First-principles data

With MACE-MPA-0 (machine-learned potential), we obtain for NbW$_{4}$Mo in C2/m an E$_{form}$ of -0.1 eV/atom.
Calculations on Cs$_{2}$AuAs in Cmcm (under 8 GPa pressure) with HISS+SOC yield a calculated smallest direct gap of 1.258 eV.
Calculations on TaNbW$_{2}$Mo$_{8}$ in P$\bar{1}$ with HSE06 yield a calculated energy band gap of 0.0 eV.
With B3PW91, we obtain for CsRbH$_{4}$N$_{2}$ in Pm a calculated energy band gap of 3.7 eV.
Calculations on NbTi2Mo3 in Amm2 with r²SCAN+SOC yield a mean density of states in a window of roughly ±0.2 eV centred on E$_{F}$ of 1.183 states/eV per atom.
With MACE-MPA-0 (machine-learned potential), we obtain for Hf$_{2}$SnSiO$_{8}$ in I$\bar{4}$m2 a bulk modulus B of 198 GPa.
Calculations on BaAg$_{2}$SnS$_{2}$Se$_{2}$ in C2 (+2% biaxial strain parallel to (001)) with HSE06 yield a calculated energy band gap of 1.3 eV.
Calculations on SnGeSTe in Cm with r2SCAN yield a unit-cell parameter a of 7.151 Å, a unit-cell parameter b of 4.128 Å, a lattice constant c of 7.711 Å, a crystal density of 5.385 g/cm3, a ⟨d$_{NN}$⟩ of 2.761 Å and an average distance d$_{avg}$ from Te to the 3 nearest atoms of 2.809 Å.
With PET-OMat-S (machine-learned potential), we obtain for Al$_{4}$SnSiTe$_{2}$ in I$\bar{4}$ an E$_{form}$ of -0.1 eV/atom.
With optB86b-vdW, we obtain for Sn$_{2}$PtSSe$_{5}$ in P3m1 (under 2 GPa pressure) a V/N of 23 Å^3/atom.
With r2SCAN, we obtain for half-Heusler VCoSb (under 2.5 GPa pressure) (remark: doubtful) a lowest zone-centre optic mode frequency (negative when imaginary) of 205.4 cm⁻¹.
Calculations on AlYSn$_{2}$ in I4/mmm with PBEsol yield a bulk modulus B of 68 GPa.
With PBEsol, we obtain for B$_{2}$NP in P3m1 (+2% biaxial strain parallel to (10$\bar{1}$0)) (remark: without LO-TO splitting) a highest Γ-point phonon frequency of 916 cm⁻¹.
With PBEsol, we obtain for WNbSi in Pmmn a mean density of states in a window of roughly ±0.2 eV centred on E$_{F}$ of 0.529 states/eV per atom, a polycrystalline shear modulus in the Voigt-Reuss-Hill approximation of 100.9 GPa, a Young's modulus (Voigt–Reuss–Hill average) of 264.6 GPa, an unscreened plasma energy averaged over polarisation directions of 4.053 eV, a product of resistivity and electron mean free path, averaged over directions of 13.71 10⁻¹⁶ Ω m² and a Poisson's ratio (Voigt–Reuss–Hill average) of 0.311.
Calculations on LiCuInAlTe$_{3}$S in P1 with r2SCAN yield an E$_{form}$ of -0.7 eV/atom.
With HSE06, we obtain for Ag2SeI4 in I4/m (on the lattice of Ag2TeI4) a calculated energy band gap of 2.2 eV.
Calculations on GeAs4STe6 in P-3m1 (on the lattice of GeSb4STe6) with r²SCAN+rVV10 yield a mean density of states in a window of roughly ±0.4 eV centred on E$_{F}$ of 0.194 states/eV per atom.
Calculations on RbZn$_{5}$ in P6/mmm with PBEsol yield a ρ$_{0}$ × λ (∥ c) of 6.628 10⁻¹⁶ Ω m².
Calculations on Hg$_{2}$SSe in I$\bar{4}$2d with r2SCAN (remark: without LO-TO splitting) yield a highest Γ-point phonon frequency of 259 cm⁻¹.
Calculations on CdHgZn$_{2}$Te$_{4}$ in Cm with Stillinger-Weber (force field) yield a polycrystalline shear modulus in the Voigt-Reuss-Hill approximation of 18.59 GPa, a Young's modulus (Voigt–Reuss–Hill average) of 49.38 GPa, a Poisson's ratio (Voigt–Reuss–Hill average) of 0.328, a longitudinal acoustic velocity (polycrystalline average) of 3.370 km/s, a transverse sound velocity v$_{t}$ of the polycrystalline aggregate of 1.705 km/s and an elastic Debye temperature θ$_{D}$ of 181.2 K.
With LDA, we obtain for laitakarite (Bi$_{4}$Se$_{2}$S) a calculated energy band gap of 0.0 eV.
Calculations on Pd$_{2}$AuAl in P4/mmm with PBEsol yield a V/N of 15 Å^3/atom.
Calculations on SrMgS$_{4}$ in I222 with r²SCAN+D3(BJ)-ATM yield a static k value of 10.
Calculations on BVO$_{4}$ in I$\bar{4}$ with r2SCAN (remark: without LO-TO splitting) yield a highest Γ-point phonon frequency of 1068 cm⁻¹.
With PBEsol, we obtain for Hf2In in P63/mmc a calculated energy band gap of 0.0 eV.
Calculations on CuSbTe in Pmn2$_{1}$ with PBEsol yield a bulk modulus B of 71 GPa.
Calculations on SiGeN$_{2}$O in P1 (under biaxial strain of +1.5% in the (001) plane, other dimensions fixed) with r2SCAN (remark: without LO-TO splitting) yield a highest Γ-point phonon frequency of 947 cm⁻¹.
Calculations on Nb$_{3}$Ir$_{2}$NiZnAl$_{2}$ in Amm2 with HSE12s yield a V/N of 15 Å^3/atom.
Calculations on Y$_{2}$Ni$_{2}$In in Immm with r²SCAN+rVV10 yield a V/N of 20 Å^3/atom.
Calculations on Na$_{2}$LaBiTeS$_{3}$ in Pm (uniaxial strain ∥ [001]: -0.5%) with PBEsol yield a lowest zone-centre optic mode frequency (negative when imaginary) of 48.36 cm⁻¹, a direction-averaged optical dielectric constant of 7.624 and a directionally averaged long-wavelength refractive index of 2.761.
With HSE06, we obtain for Ca$_{2}$MnAg$_{3}$Ge$_{4}$ in C222 an E$_{form}$ of -0.3 eV/atom.
When LaNbO4 (C2/c) is measured, the refractive index is 2.105 (at 589 nm, middle principal value). Calculations on lanthanum niobate (LaNbO$_{4}$) in P2$_{1}$/c with PBEsol yield a lowest zone-centre optic mode frequency (negative when imaginary) of -170.7 cm⁻¹, a direction-averaged optical dielectric constant of 5.689 and a directionally averaged long-wavelength refractive index of 2.385.